Calculated properties

Sc6Rh2Sn (Immm) was studied in r2SCAN, where its unscreened free-carrier plasma energy ħω_p equals 1.54 eV, its lowest bulk plasmon energy equals 13.09 eV, its plasmonic FOM (−Re ε/Im ε) at 633 nm equals 0.08, its fraction of incident sunlight absorbed by an opaque specimen equals 45 %, its visible light transmission (VLT) through a 10 nm film equals 29 % and its hyperbolic window width equals 0.00 eV.